At the TASK level, triuranium octoxide (space group P-62m, hexagonal) shows a maximum atom-resolved spin moment of 0.815 μ_B. According to r²SCAN, SnPtS4 (space group P-4m2, tetragonal) has an effective mass of electrons of 0.59 m₀. According to GGA-PBEsol, Hf2Sn (space group P63/mmc, hexagonal) has a softest optical mode frequency at q = 0 (negative if unstable) of 52.69 1/cm. According to r2SCAN+rVV10, Sc2ZrTiCo4 (space group P4/mmm) (remark: doubtful) has a formation enthalpy of -0.36 eV atom⁻¹. According to HSE, K4NaLiB2P4 (space group Cm) (at 3 GPa) has a theoretical energy gap of 2.54 eV. According to WC, InFeGaF6 (space group C2, monoclinic) (up-up-down-down antiferromagnetic order) has a maximum atom-resolved spin moment of 3.634 μ_B and a total energy with respect to the ferromagnetically initialised state of 0.589 meV per Fe atom. According to r²SCAN, Cu6MoO8 (space group Pm-3) has a volume per atom of 10.8 Å³ per atom. At the HSE level, Ba5Hf4O13 (space group I4/mmm, tetragonal) (-2% [001] uniaxial strain) shows a theoretical minimum direct energy gap of 5.219 eV. According to SOGGA, Mn2FeCo (space group Imm2, orthorhombic) has a theoretical energy gap of 0.00 eV. According to PET-MAD-S 1.6 (machine-learned potential), BaCu2S2 (space group I4/mmm) (-0.75% uniaxial strain along [110]) (remark: without LO-TO splitting) has a maximum zone-center phonon frequency (no LO-TO splitting) of 297 1/cm. At the LAK level, V3Zn (space group Pm-3m, cubic) (remark: doubtful: it includes the strain energy of another functional's geometry) shows a formation enthalpy of 0.03 eV atom⁻¹. At the PBEsol+DMFT level, SrMnP2 (space group I4/mmm) (at 1.5 GPa) shows a theoretical energy gap of 0.00 eV. According to HSE, double perovskite Ba2ZnMoO6 has a volume per atom of 13.3 Å³ per atom. According to WC, Pd3Hg4 (space group Immm, orthorhombic) has a density of states within about 0.2 eV of the Fermi energy of 0.298 states/eV per atom. According to rev-vdW-DF2, MgSnO2 (space group I4mm, tetragonal) has a bulk modulus of 63 GPa. At the r²SCAN level, AuGa4Sb (space group R-3m, rhombohedral) (lattice parameters set to AuSn4Sb values) shows a mean nearest-neighbour (NN) spacing of 2.727 angstrom and a mean first-shell distance at the Ga site of 3.152 angstrom.